formula, symmetry, system, functional, result
Cd2HgMg2Te5, Cm, "+2% (001) biaxial strain, out-of-plane dimension fixed", HSE06, calculated direct band gap 1.587 eV
Zr3PtS6Se2, C2/m, -, r²SCAN+rVV10, calculated direct band gap 0.918 eV
K4NaLiB2P4, Cm, at 2 GPa, LDA, calculated direct band gap 1.882 eV
TiSn2S6, P-31m, -, HSEsol, calculated direct band gap 1.092 eV
Ba2La2Cu2Se3S3, Pm, +4.5% biaxial strain in the (001) plane, B3PW91, calculated direct band gap 2.428 eV
GeO8SiZr2, Pmma, -, DD-r²SCANH, calculated direct band gap 3.932 eV
Cs2UO2Cl4, C2/m, +4.5% biaxial strain in the (010) plane, M05, calculated direct band gap 5.077 eV
Rb2S4Sn2Sr, C2/m, +1% (001) biaxial strain, HSE06, "calculated direct band gap 1.499 eV; ΔE vs. the undeformed cell 0.789 meV/atom; average in-plane normal stress (+ tensile, − compressive) 0.450 GPa"